DFT results

Crystal & Space group & Functional & Cell length a [Å] & c [Å] & Crystal density [g/cm3] & ⟨d$_{NN}$⟩ [Å] \\
\hline
Ni$_7$Si$_4$ & P$\bar{6}$m2 & DFT-PBE & 3.862 & 9.847 & 6.829 & 2.316 \\